First-principles data

1. Ca3SiAs4 [#62]: r2SCAN meta-GGA nearest neighbours (Si–As) 2.27 Å, nearest neighbours (Ca–As) 2.90 Å